Co$_{2}$Ru (C2/m)
functional: LDA
mean density of states in a window of roughly ±0.2 eV centred on E$_{F}$: 1.645 states/eV per atom
spin polarization ratio near the Fermi energy: -9.74 %
highest spin moment of any atom: 1.127 Bohr magnetons

NbRuSr$_{2}$O$_{6}$ (I4/m)
functional: PBEsol
magnetization M: 0.10 μB/atom

L12 PbPt$_{3}$
functional: PBE
remark: doubtful
mean Fermi velocity ⟨v$_{F}$⟩: 3.050 10⁵ m/s

ZnCdF$_{4}$, ultrathin sheet, +1.2% uniaxial strain along a shortest lattice vector
functional: PBE+SOC
EA: 4.68 eV

Ti4Pt3NiSi8 (Pm), -1% uniaxial strain along [001]
functional: PBE
longest Pt bond length in the first coordination shell: 2.929 angstrom
mean ε$_{trans}$: 0.360 %

TiCaLiH$_{6}$ (F-43m)
functional: r2SCAN
remark: doubtful: it includes the strain energy of another functional's geometry
ΔE$_{f}$: -0.24 eV atom⁻¹

W$_{2}$NbTa$_{2}$C$_{5}$ (R-3m), +3% biaxial strain in the (0001) plane, other dimensions held
functional: PBEsol
strain energy: 46.02 meV per atom
average in-plane stress (tensile positive): 21.70 GPa

GeSn$_{5}$N$_{8}$ (Pm)
functional: HSE06@PBE
calculated E$_{g}$: 1.18 eV

Cd2AsCl (P3m1)
functional: PBEsol
cell volume per atom: 28.7 A^3/atom

TaAu$_{3}$S$_{2}$Te$_{2}$ (Cmm2), -1.6% biaxial strain in the (010) plane
functional: SCAN
average electron effective mass: 0.24 m0

CsBiZr2O6 (P4/mmm)
functional: MACE-MPA-0+D3(BJ) (machine-learned potential)
elastic stiffness constant C$_{44}$: 13.64 GPa

scheelite lanthanum niobate, -0.75% biaxial strain in the (001) plane
functional: PBE
out-of-plane strain normal to (001): 0.691 %

CdMn3Te4 (P-3m1), at 1.5 GPa
functional: PBE
cell volume per atom: 24.2 A^3/atom

Sb$_{3}$GaSe$_{4}$Te$_{2}$, ultrathin sheet
functional: PET-OMAD-S+D3(BJ) (machine-learned potential)
remark: without LO-TO splitting
highest phonon wavenumber at q = 0 (without LO–TO splitting): 268 cm⁻¹

Sn$_{2}$TiS$_{4}$Se$_{2}$, ultrathin sheet
functional: HSE06
calculated smallest direct gap: 1.492 eV

ZnHgSe$_{2}$ (R3m), +2% biaxial strain in the (0001) plane
functional: optB86b-vdW
strain energy: 5.094 meV per atom
average in-plane stress (tensile positive): 1.596 GPa